compound & system & functional & remark & ¹⁷O quadrupole coupling C_Q (eQV_zz/h) [MHz] \\
\hline
amorphous InGaZnO₄ generated with a cooling rate of 270 K/ps & O atom (bonded to 2 In and 1 Ga at 1.91 to 2.10 Å), sample 4, generated by quenching, no defect introduced & HSE06 on r²SCAN geometries & such values missed their lab check; a learned potential made the glass & 5.13 \\